Calculated properties

tetragonal SrHfO3 (strontium hafnium oxide) [P4/mbm] / vdW-DF-C09 / computed band-gap energy: 3.62 eV [measured: SrHfO3 (cubic perovskite, Pm-3m): band gap = 6.1 eV]
trigonal PbCd2S2Se [P3m1] / DFT-HSE06 / computed band-gap energy: 1.80 eV